Formula & Symmetry & Case & Method & Remark & Result \\
\hline
α-Al$_2$O$_3$ & - & Bi substitutional on Al, net magnetization 1 μB (q = -1), 0 μB (q = -2) & DD-r2SCAN & such values missed their lab check & E(q = -1, R$_{eq}$ of q = -2) − E(q = -1, R$_{eq}$ of q = -1) 1.63 eV; Huang–Rhys factor S for relaxation in charge state -1 from the geometry of charge state -2 37; effective mode energy in charge state -1, one-dimensional -1/-2 configuration coordinate 37 meV; E(q = -2, R$_{eq}$ of q = -1) − E(q = -2, R$_{eq}$ of q = -2) 1.55 eV; Huang–Rhys factor S for relaxation in charge state -2 from the geometry of charge state -1 34; effective mode energy in charge state -2, one-dimensional -1/-2 configuration coordinate 38 meV \\
PtAl$_2$ & Fm$\bar{3}$m & In diffusion by exchange with a vacancy, substitutional on the Al site, paired with V_Al & PBEsol on r2SCAN geometries & the same calculation in r2SCAN missed its lab check & activation energy for diffusion with a frozen-in vacancy concentration 0.75 eV \\
interstitial N at the coincidence interface of B20 CoSi(001) with bcc Ta(110) & - & one solute atom per 1.15 nm², matched at 6:15 surface cells, rotated by 1°, Ta strained by 2.7% and -3.2% & r2SCAN meta-GGA & this method missed its lab check; an idealized interface, with no sites tried inside the Ta; r2SCAN probably overstates its magnetism; the host has moments that may be an artifact; the interface was relaxed in a higher electronic state; the conductor would break within itself first & free-surface minus interface segregation energy per solute atom (Rice-Wang, negative = embrittling), with the solute on the Ta fracture surface -0.97 eV; ΔW$_{sep}$ (solute on the Ta fracture surface) -0.13 J/m^2 \\
alpha-quartz SiO2 & P3221 & As on Si's site next to Ga on Si's site, charge -1, spin 1/2, about C1 symmetry, nucleus: O with 2 Si at 1.60 to 1.61 Å, 4.21 Å from the atom with the most spin & HSE06 hybrid DFT & this charge is never the stable one & site-projected net spin of p character (PAW sphere) 0.008 electrons \\